According to PBE+D4, In3CaNaP4 (space group P-43m) has a bulk modulus of 51 GPa.